First-principles data

* clean (001)-oriented monoclinic HfO2 surface, F atom (bonded to Si, and to Hf of the surface; F-Si 1.69 Å, F-surface Hf 2.34 Å; one of 2 alike) of intact adsorbed SiF4, adsorbate coverage of 0.95 per nm²: PBEsol ΔSCF on r2SCAN+rVV10 geometries (remark: not checked against measurements; the surface is metastable, as it has a lower form; at best metastable, as a reacted form is lower; a bond of the surface opens) EB(F 1s) − EB(F 1s, F bonded to Si in SiF4 gas) -2.53 eV